Calculations on Al₂SnAs₂ (Amm2) with r2SCAN+rVV10 yield a density of states at the Fermi level of 0.11 per eV per atom.